formula & space group & case & method & calculated widest gap near the Fermi level [eV] & calculated gap between filled and empty levels [eV] & measured \\
\hline
ordered Hf0.5Zr0.5S2 & #164 & - & HSE06@PBE & 1.635 & 1.635 & - \\
GeC7 & #215 & - & HSE06@PBE & 3.510 & 3.510 & - \\
ordered Si0.5Ge0.5 & #8 & - & PBE & 0.453 & 0.453 & Si0.5Ge0.5 (alloy, amorphous): optical gap = 1.45 eV (film, hydrogenated a-Si,Ge:H, about 50 at.% Ge, glow discharge, Tauc plot) \\
Ge4SSe2Te & #6 & I-for-Se substitution (I_Se) (site 1 of 2), site fraction 1/8 & rVV10 & 0.509 & 0.000 & - \\